ZrSe<sub>2</sub> [R-3m], biaxial ε<sub>∥</sub> = +1.5%, (0001) plane / optB88-vdW / total energy per atom referenced to zero strain: 4.349 meV/atom / mean biaxial stress (tension positive): 1.750 GPa
Cu<sub>2</sub>GaBS<sub>4</sub> [I-4], uniaxial [100] strain of +4.5%, laterally clamped / r2SCAN / total energy per atom referenced to zero strain: 14.10 meV/atom / σ<sub>uniaxial</sub> (tensile > 0): 5.991 GPa
SiO<sub>2</sub> [P6<sub>3</sub>22], +3.38% shear, axes [11-20] and [1-100] / PBEsol / total energy per atom referenced to zero strain: 1.621 meV/atom / shear stress component: 1.174 GPa
SnSi<sub>2</sub> [I4<sub>1</sub>/amd], biaxial ε<sub>∥</sub> = +1.6%, (110) plane / PBEsol / total energy per atom referenced to zero strain: 4.274 meV/atom / mean biaxial stress (tension positive): 1.825 GPa
RbCdCl<sub>3</sub> [P6<sub>3</sub>/mmc], biaxial ε<sub>∥</sub> = +0.75%, (10-10) plane / r2SCAN+D3(BJ)-ATM+SOC / total energy per atom referenced to zero strain: 0.389 meV/atom / mean biaxial stress (tension positive): 0.288 GPa
Cs3Ag2Cl2Br3 [I4/mmm], -2% uniaxial strain along [110] / rev-vdW-DF2 / total energy per atom referenced to zero strain: 1.675 meV/atom / σ<sub>uniaxial</sub> (tensile > 0): -0.738 GPa
AlBAs<sub>2</sub> [R3m], uniaxial [1-100] strain of -3% / r2SCAN / total energy per atom referenced to zero strain: 8.438 meV/atom / σ<sub>uniaxial</sub> (tensile > 0): -4.947 GPa
MnRh2Al3 [P4/mmm], +3% biaxial strain in the (110) plane / MACE-MPA-0 (machine-learned potential) / total energy per atom referenced to zero strain: 18.81 meV/atom / mean biaxial stress (tension positive): 7.042 GPa
AlCu [P6/mmm], +2.4% uniaxial strain along [1-100], other dimensions held / r2SCAN+D4 (remark: doubtful) / total energy per atom referenced to zero strain: 5.123 meV/atom
Al<sub>2</sub>BAs<sub>3</sub> [P3m1], uniaxial [0001] strain of -0.5% / r2SCAN / total energy per atom referenced to zero strain: 0.286 meV/atom / σ<sub>uniaxial</sub> (tensile > 0): -0.922 GPa
GeSi7 [P-4m2], +1.5% biaxial strain in the (001) plane / PET-OMat-S (machine-learned potential) / total energy per atom referenced to zero strain: 4.558 meV/atom / mean biaxial stress (tension positive): 2.296 GPa
YAlO<sub>3</sub> [R-3c], +2.4% (0001) biaxial strain, out-of-plane dimension fixed / PBEsol / total energy per atom referenced to zero strain: 18.11 meV/atom / mean biaxial stress (tension positive): 11.86 GPa